HISS predicts that a substitutional Mg impurity at the Hf site adjacent to an O monovacancy (Mg_Hf–V_O) in m-HfO2 (O sublattice position coordinated by 3 Hf atoms, mean separation 2.08 Å, total spin magnetization 1 μB (charge state +1), 0 μB (charge state 0)) (remark: one charge is never the lowest (negative U); such values missed their lab check) has a vertical emission energy if radiative (electron capture at charge +1) of 3.63 eV.